CuIr₃La₂P₄ (P4̄m2), neutral Bᵢ, 30-atom cell; r²SCAN; density of electronic states g(E) within roughly 0.4 eV on either side of the Fermi level: 0.338 states/eV per atom
Pt₂S₃ (R3̄m); r2SCAN+rVV10; density of electronic states g(E) within roughly 0.4 eV on either side of the Fermi level: 0.227 states/eV per atom